First-principles data

| crystal | space group | functional | remark | net magnetic moment μ [μ_B/atom] |
|---|---|---|---|---|
| monoclinic YAgThTe4 | No. 11 | r²SCAN+D4 | - | 0.00 |
| tetragonal germanium(IV) sulfide | No. 122 | HSE06 | - | 0.00 |
| monoclinic Ga2AlTaSb2O12 | No. 13 | r2SCAN | - | 0.00 |
| GdYBi22As8Te24 | P1 | r²SCAN+rVV10 | the magnetic order is undecided | 0.12 |
| tetragonal Sc3Hf6Co8 | No. 139 | r2SCAN | - | 0.42 |
| WRu2Ir | Cmcm | r2SCAN | - | 0.00 |
| hexagonal Mo2N3 | No. 193 | r2SCAN | - | 0.00 |
| monoclinic CoTeSe | No. 14 | r2SCAN | - | 0.33 |
| hexagonal CsNb3Ge5 | No. 191 | r²SCAN+rVV10 | - | 0.00 |
| monoclinic Hf5Pb2B8 | No. 12 | r2SCAN | - | 0.00 |
| triclinic Ni9Zn2Ga6Al | No. 1 | r2SCAN | - | 0.00 |
| rhombohedral CeThO4 | No. 166 | r2SCAN | - | 0.00 |
| rhombohedral Cs3Sc8Zr3Se16 | No. 160 | PBEsol | - | 0.00 |
| Tl2WO6 | Aea2 | r2SCAN | - | 0.00 |
| monoclinic Li2MgHfZrN4 | No. 11 | r2SCAN | - | 0.00 |
| TiTa2Co3Si2P | Imm2 | r²SCAN+rVV10 | - | 0.00 |